First-principles data

Q: What does HISS give for a Si dangling bond (backed by three O) with added Br near the interface of SiO2 on Si0.75Ge0.25(001) strained to Si (3.6 Å from interface 2 on the amorphous SiO2 side) (remark: one site in one model; the site was built around H, so may be tight; a lower structure may be missing; not checked against measurements)?
A: The binding energy (positive if bound) relative to a free Br atom (charge 0 before and after) is 4.22 eV, the binding energy (positive if bound) relative to a free Br atom (Fermi level at the VBM of Si0.75Ge0.25) is 4.21 eV, the binding energy (positive if bound) relative to a free Br atom (Fermi level at mid-gap of Si0.75Ge0.25) is 4.22 eV and the binding energy (positive if bound) relative to a free Br atom (Fermi level at the CBM of Si0.75Ge0.25) is 4.22 eV.